Formula, Space group, Method, Density [g/cm³], Energy above competing phases [meV/atom], States at Fermi level [per eV per atom]
lithium niobium selenide LiNb₂Se₄, Pnnm, r2SCAN+D4, 5.95, 0, 0.45